Computed values

DFT-r2SCAN run on Ti5CuBi3 [P63/mcm] finished: E_f = -0.22 eV per atom
r2SCAN+D4 run on triclinic C6H4P4N2F8 [P-1, triclinic] finished: E_f = -1.10 eV per atom